Within r²SCAN, Ag<sub>6</sub>Ga<sub>5</sub> (space group C2/m) is found to have a volume of 17.6 Å³/atom. K4OIBr (space group I4mm) was studied in r2SCAN+rVV10, where its volume equals 32.0 Å³/atom. Within r2SCAN+rVV10, SrPrCuTe3 (space group Cmcm) is found to have a volume of 31.0 Å³/atom. Within r²SCAN, CaMg2Au2Al2 (space group R-3m) is found to have a volume of 20.7 Å³/atom. Within r²SCAN, CaPtZn (space group Cmcm) is found to have a volume of 19.8 Å³/atom. Within r²SCAN, MnCoGe (space group P-62m) is found to have a volume of 12.7 Å³/atom. ZrH2I6 (space group C2/c) was studied in r2SCAN+rVV10, where its volume equals 35.2 Å³/atom. Within r2SCAN+rVV10, Cu<sub>3</sub>ScTe<sub>4</sub> (space group P-43m) is found to have a volume of 25.3 Å³/atom.